Computed values

Crystal & Space group & Case & Theory & Conduction band minimum below the vacuum level [eV] \\
\hline
MgGa2GeN4 & I-42m & (110) surface, ending in MgGeN2 over N, from the bulk band edges & HSE06 hybrid DFT & 2.60 \\